## SiO2(101) (α-cristobalite, single SiOH: 4.9 nm⁻²), surface O atom (bonded to Si, and to W of the adsorbate; 0.3 Å below the adsorbate-free surface's top heavy atom) beside the adsorbed product of the step O-WCl4* + AlHMe2 → O-WHCl3* + AlMe2Cl (earlier: WCl5 binds at O-H and loses Cl as HCl), adsorbed at an areal density of 0.61/nm²
r2SCAN ΔSCF on r2SCAN+rVV10 geometries results
remark: its lab check passed, but had no case like this; the product may have lower forms
O 1s core ionization energy (relative to the vacuum level of the surface with no adsorbate, calibrated using one experimental peak): 537.82 eV
XPS chemical shift of O 1s from the substrate component: -0.15 eV
initial-state contribution to the substrate-referenced oxygen 1s binding-energy shift: 0.91 eV
O 1s XPS shift due to final-state effects, measured from the substrate's own peak: -1.06 eV

## aminated monoclinic HfO2(001), with 3.8 bridging NH2 and 3.8 bridging OH per nm², O atom (bonded to H and C; donating an H bond to N, donating an H bond to O) of intact adsorbed acetylacetone (enol), coverage 0.95 per nm²
HSE06 ΔSCF on r2SCAN+rVV10 geometries results
remark: its lab check passed, but had no case like this; the surface is metastable, as it has a lower form; at best metastable, as a reacted form is lower
O 1s core ionization energy (relative to the vacuum level of the surface with no adsorbate, calibrated using one experimental peak): 538.65 eV
XPS chemical shift of O 1s from the substrate component: 3.95 eV

## clean m-ZrO2(-111), O atom (in C4H9O; bonded to C, and to Zr of the surface; accepting an H bond from O) of reacted tBuOH (split into C4H9O (on Zr) and H (on O)), adsorbed at an areal density of 0.75/nm²
r2SCAN ΔSCF on r2SCAN+rVV10 geometries results
remark: its lab check passed, but had no case like this; other products may be lower
O 1s core ionization energy (relative to the vacuum level of the surface with no adsorbate, calibrated using one experimental peak): 535.68 eV
XPS chemical shift of O 1s from the substrate component: 0.53 eV
initial-state contribution to the substrate-referenced oxygen 1s binding-energy shift: -0.18 eV
O 1s XPS shift due to final-state effects, measured from the substrate's own peak: 0.71 eV